VTe (Cmcm) / WC / computed E_gap 0.00 eV
La4Ni4Ge2AsP (Imm2), +2.4% uniaxial strain along [010] / r²SCAN / near-Fermi-level density of states (DOS, window half-width ≈ 0.4 eV) 0.665 states/eV per atom / E_strained − E_unstrained 3.754 meV/atom / stress along the uniaxial loading direction (positive for tension) 2.481 GPa
Ge6SiC (P3m1), -3.6% biaxial strain in the (0001) plane / GFN1-xTB (tight binding) / volume 20.2 Å³/atom
HfAuSiAs (P4/nmm) / SOGGA / near-Fermi-level density of states (DOS, window half-width ≈ 0.2 eV) 0.202 states/eV per atom
Ba2BiPO2Te3 (Cm) / MACE-MPA-0 (machine-learned potential) (remark: without LO-TO splitting) / maximum zone-center phonon frequency (no LO-TO splitting) 854 cm^-1
ScFeSi (Pnma) / HSE06 / computed E_gap 0.00 eV
WMo2Co (R-3m) / PET-OMat-S (machine-learned potential) / lowest optical-branch frequency at the BZ center (negative for an imaginary mode) -29.84 cm^-1
MnPdP (P-62m) / PBEsol (remark: not the ground state) / transverse wave speed c_T in a polycrystalline solid 2.228 km/s / Debye temperature from elastic constants 315.4 K
gurimite (Ba3V2O8), +1% uniaxial strain along [1-100], other dimensions held / PBEsol / strong-absorption onset (α = 10 μm⁻¹) 3.938 eV / power reflection coefficient at 589 nm 14.99 % / n(589 nm) 2.264 / imaginary part of the refractive index at 589 nm 0.000 / n(193 nm) 2.506 / imaginary part of the refractive index at 193 nm 1.088
In3GaTeSe2S (Cm), Cm order with 50% unlike pairs / SOGGA11 (remark: doubtful: it includes the strain energy of another functional's geometry) / total energy with respect to the Pm-ordered phase 4.931 meV/atom
PtTa2Te6 (P-1) / r2SCAN+D3(BJ) / first-shell Te bond distance (max.) 2.874 angstrom
Ga2ScAlO6 (C2/m), on the lattice of Lu2ScAlO6 / WC / computed direct band gap 0.733 eV
FeGaI6 (Cm), at 0.5 GPa / PBEsol0 / largest single-site spin moment (m_max) 3.818 Bohr magnetons
TiTaNb (P3m1) / r²SCAN / lowest optical-branch frequency at the BZ center (negative for an imaginary mode) 128.1 cm^-1
LaNi2In (Amm2) / PBEsol / near-Fermi-level density of states (DOS, window half-width ≈ 0.2 eV) 0.483 states/eV per atom / mean magnitude of the group velocity on the Fermi surface 3.392 10⁵ m/s / E − E(Pmma) 82.13 meV/atom
Hf3ZrS4Se4 (P-3m1) / r²SCAN / computed E_gap 0.50 eV